First-principles data

Crystal, Symmetry, System, Method, Remark, Result
niobium carbide NbC, Fm-3m, diffusion of interstitial manganese, optB86b-vdW on r2SCAN geometries, -, Mn magnetic moment in the lowest-energy configuration 0.52 Bohr magnetons
MoSi2, I4/mmm, "Mn migration by the vacancy mechanism, on Mo's site, paired with a vacancy of Mo", PBEsol on r2SCAN geometries, -, μ(Mn) at the transition state 0 Bohr magnetons
titanium aluminum nitride Ti2AlN, P63/mmc, "manganese diffusion via vacancies, substituting for Al, as a complex with a vacant Al site", r²SCAN, -, μ(Mn) at the transition state 3.78 Bohr magnetons; transition-state relaxation volume 2.9 Å³; shortest Mn–Al separation in the transition-state geometry 2.76 angstrom; shortest Mn–Ti separation in the transition-state geometry 2.86 angstrom
zirconium carbide ZrC, Fm-3m, diffusion of interstitial manganese, PBEsol on r2SCAN geometries, -, μ(Mn) at the transition state 0 Bohr magnetons
MoP, P-6m2, interstitial Mn, RPBE on r2SCAN geometries, -, Mn magnetic moment 1.03 Bohr magnetons
CuAl2 intermetallic, I4/mcm, "pair of substitutional manganese atoms on the Cu sublattice, θ-type cell of 96 sites, r = 4.31 Å (site-to-site 4.24 Å), 2 common host neighbours, ↑↓ moments", r²SCAN, the functionals find different magnetic states, Mn magnetic moment 2.82 Bohr magnetons
Rh, Fm-3m, "manganese impurity atom on the (111) facet, Mn dopant occupying a step-edge Rh lattice site, one dopant per 8.0 Å step length, non-reconstructed (332) vicinal slab, 12.3 Å terraces, close-packed B-step with a triangular microfacet", RPBE on rescaled PBEsol geometries, -, Mn magnetic moment 3.8 Bohr magnetons